Computed values

compound; system; functional; remark; core-level C 1s binding-energy shift (relative to C bonded to 3 H and O in gaseous Si(nPr)(OMe)3) [eV]
(101) face of alpha-cristobalite SiO2 carrying 4.9 hydroxyls per square nanometre as single silanols; "C atom (in C5H13O2Si; bonded to 3 H and O; one of 2 alike) of the adsorbed product of the step O-H* + Si(nPr)(OMe)3 → O-Si(nPr)(OMe)2* + MeOH, surface concentration Γ = 0.61 nm⁻²"; HSE06 ΔSCF on r2SCAN+rVV10 geometries; "not checked against measurements; the product may have lower forms"; 0.00